DFT results

Q: What does r2SCAN give for YMnAl [Imma]?
A: The maximum local moment m$_{max}$ is 3.82 μ_B, the spontaneous magnetization is 0.00 T, the absolute value of the spin polarization at E$_F$ is 0.00 % and the energy of the lowest non-ferromagnetic order relative to the ferromagnetic state is -59 meV per magnetic atom.

Task: estimate the r2SCAN result for B2 NiZn (remark: the magnetic order is undecided).
Answer: maximum local moment m$_{max}$ 0.21 μ_B, spontaneous magnetization 0.10 T, absolute value of the spin polarization at E$_F$ 11 % and energy of the lowest non-ferromagnetic order relative to the ferromagnetic state 4 meV per magnetic atom

Q: What does r2SCAN give for Gd$_2$AsO$_5$ [P4/n] (remark: the magnetic order is undecided)?
A: The maximum local moment m$_{max}$ is 6.85 μ_B, the spontaneous magnetization is 0.00 T and the energy of the lowest non-ferromagnetic order relative to the ferromagnetic state is -2 meV per magnetic atom.

Task: estimate the r2SCAN result for Ba3IrO6 [C2/m].
Answer: maximum local moment m$_{max}$ 1.19 μ_B, spontaneous magnetization 0.00 T and energy of the lowest non-ferromagnetic order relative to the ferromagnetic state -28 meV per magnetic atom

Q: What does r2SCAN give for Y$_{16}$CoSe$_{15}$S$_{16}$ [P1] (remark: the magnetic order is undecided)?
A: The maximum local moment m$_{max}$ is 1.91 μ_B, the spontaneous magnetization is 0.02 T, the absolute value of the spin polarization at E$_F$ is 4 % and the energy of the lowest non-ferromagnetic order relative to the ferromagnetic state is 0.0 meV per magnetic atom.

Task: estimate the r2SCAN result for pyrochlore Er$_2$V$_2$O$_7$ (remark: 4f moments left out).
Answer: maximum local moment m$_{max}$ 0.83 μ_B, spontaneous magnetization 0.19 T, absolute value of the spin polarization at E$_F$ 100 % and energy of the lowest non-ferromagnetic order relative to the ferromagnetic state 10 meV per magnetic atom

Task: estimate the HSE06 result for NdPa2O6 [Immm] (remark: 4f moments left out).
Answer: maximum local moment m$_{max}$ 0.75 μ_B, spontaneous magnetization 0.00 T and energy of the lowest non-ferromagnetic order relative to the ferromagnetic state -35 meV per magnetic atom

Q: What does r2SCAN give for Ca$_2$GdO$_3$ [P$\bar{3}$m1]?
A: The maximum local moment m$_{max}$ is 6.96 μ_B, the spontaneous magnetization is 0.00 T, the absolute value of the spin polarization at E$_F$ is 0.00 % and the energy of the lowest non-ferromagnetic order relative to the ferromagnetic state is -34 meV per magnetic atom.